{"compound": "SrPd", "space_group": "Cmcm", "system": "(110) surface, ending in Sr over Pd", "method": "r2SCAN", "tensile surface stress averaged over directions [N/m]": 1.0}
{"compound": "rock-salt lanthanum monosulphide(110) surface", "space_group": "Fm-3m", "system": "a half-occupied layer of LaS termination above LaS", "method": "r2SCAN+rVV10", "tensile surface stress averaged over directions [N/m]": 0.8}
{"compound": "YAu3Si2(010) surface", "space_group": "C2/m", "system": "YAu3Si2 termination above YAu3Si2", "method": "r2SCAN", "tensile surface stress averaged over directions [N/m]": 1.2}
{"compound": "ordered Mg0.5Cd0.5Te(102) surface", "space_group": "I-42d", "system": "MgCdTe2 termination above MgCdTe2", "method": "r2SCAN+rVV10", "tensile surface stress averaged over directions [N/m]": 0.2}
{"compound": "dinickel silicide(10-10) surface", "space_group": "P-62m", "system": "Ni termination above Si, Ni and Ni2Si", "method": "r2SCAN", "tensile surface stress averaged over directions [N/m]": 4.0}
{"compound": "ZrCu2P2(10-11) surface", "space_group": "P-3m1", "system": "Cu termination above P", "method": "r2SCAN", "tensile surface stress averaged over directions [N/m]": -0.2}
{"compound": "NdNi2Sn2(101) surface", "space_group": "P4/nmm", "system": "Nd termination above NiSn", "method": "r2SCAN", "tensile surface stress averaged over directions [N/m]": 1.6}
{"compound": "hcp holmium(0001) surface", "space_group": "P63/mmc", "system": "Ho termination above Ho", "method": "r2SCAN", "tensile surface stress averaged over directions [N/m]": 0.9}
{"compound": "La5Sn3", "space_group": "I4/mcm", "system": "(100) surface, ending in La over Sn", "method": "r2SCAN", "tensile surface stress averaged over directions [N/m]": 0.6}
{"compound": "PrFeGe3(110) surface", "space_group": "I4mm", "system": "a half-occupied layer of Ge termination above PrFeGe", "method": "r2SCAN", "tensile surface stress averaged over directions [N/m]": 0.4}
{"compound": "Sc4NiPt2Zn(0001) surface", "space_group": "R-3m", "system": "a half-occupied layer of Zn termination above Sc", "method": "r2SCAN", "tensile surface stress averaged over directions [N/m]": 2.1}
{"compound": "LaPd2SbP(001) surface", "space_group": "P4/nmm", "system": "a half-occupied layer of Pd termination above Sb", "method": "r2SCAN", "tensile surface stress averaged over directions [N/m]": 0.7}
{"compound": "Ba3IrO7", "space_group": "P4/mbm", "system": "(301) surface, ending in 2 O over Ba", "method": "r2SCAN", "tensile surface stress averaged over directions [N/m]": 0.1}
{"compound": "LaNiSb", "space_group": "P63/mmc", "system": "(10-10) surface, ending in NiSb over 2 La", "method": "r2SCAN", "tensile surface stress averaged over directions [N/m]": -0.5}
{"compound": "LaNi2Sn2(101) surface", "space_group": "I4/mmm", "system": "a half-occupied layer of La termination above Ni", "method": "r2SCAN", "tensile surface stress averaged over directions [N/m]": 1.0}
{"compound": "YCu2(001) surface", "space_group": "Imma", "system": "Y termination above 2 Cu", "method": "r2SCAN", "tensile surface stress averaged over directions [N/m]": 1.3}
{"compound": "Ag2ZrF6(001) surface", "space_group": "P42/mnm", "system": "Ag termination above 2 F", "method": "r2SCAN", "tensile surface stress averaged over directions [N/m]": 0.1}
{"compound": "CdZn2O3(010) surface", "space_group": "Cc", "system": "CdZnO termination above O", "method": "r2SCAN", "tensile surface stress averaged over directions [N/m]": -0.6}
{"compound": "YMg11Pd(001) surface", "space_group": "C2/m", "system": "a half-occupied layer of MgPd termination above 2 Mg", "method": "r2SCAN", "tensile surface stress averaged over directions [N/m]": 0.2}
{"compound": "La2Sb(110) surface", "space_group": "I4/mmm", "system": "a half-occupied layer of La termination above LaSb", "method": "r2SCAN+rVV10", "tensile surface stress averaged over directions [N/m]": 0.7}
{"compound": "K2TeOF4(010) surface", "space_group": "Cmcm", "system": "K termination above TeF4", "method": "r2SCAN", "tensile surface stress averaged over directions [N/m]": 0.0}
{"compound": "CsAuTe(011) surface", "space_group": "Pmma", "system": "Te termination above Cs", "method": "r2SCAN+rVV10", "tensile surface stress averaged over directions [N/m]": 0.1}
{"compound": "Sr3BiO6(11-3) surface", "space_group": "P21/c", "system": "O termination above 2 O", "method": "r2SCAN", "tensile surface stress averaged over directions [N/m]": 0.8}
{"compound": "caesium hafnium iodide(111) surface", "space_group": "Fm-3m", "system": "CsI3 termination above Hf", "method": "r2SCAN+rVV10", "tensile surface stress averaged over directions [N/m]": 0.0}